crystal & symmetry & case & method & remark & formation energy [eV] \\
\hline
Ca2Zn3Ga4Si & No. 115 & point defect V_Zn⁰ (5-fold site), pure-element reservoirs, 30-atom supercell & r2SCAN+SOC & doubtful: it includes the strain energy of another functional's geometry & 0.95 \\
CdZnS2 & No. 156 & point defect V_Zn⁰ (site 1 of 3), pure-element reservoirs, 36-atom supercell & DFT-LDA & doubtful: it includes the strain energy of another functional's geometry & 4.19 \\
RuNi2Cu & No. 187 & point defect V_Ru⁰, pure-element reservoirs, 36-atom supercell & PET-OMat-S (machine-learned potential) & - & 1.23 \\
Ta2Mo4C3 & No. 12 & point defect Mo_i⁰, pure-element reservoirs, 27-atom supercell & DFT-LDA & doubtful: it includes the strain energy of another functional's geometry & 6.53 \\
InGaWO6 & P-421m & neutral O vacancy (next to 2 In and 1 W), 36-atom cell, from the pure elements & r2SCAN meta-GGA & - & 4.03 \\
Cu2ZnSnS4 & I-4 & neutral Cu vacancy (site 2 of 2), 32-atom cell, from the pure elements & DFT-LDA & doubtful: it includes the strain energy of another functional's geometry & 1.09 \\
W2Cr2CN3 & P-6m2 & neutral C vacancy, 32-atom cell, from the pure elements & HSE06 hybrid DFT & doubtful: it includes the strain energy of another functional's geometry & 0.07 \\
Zr4O & No. 221 & point defect V_O⁰, O-rich case, periodic cell with 40 atoms & SCAN+rVV10 & doubtful: it includes the strain energy of another functional's geometry & 6.69 \\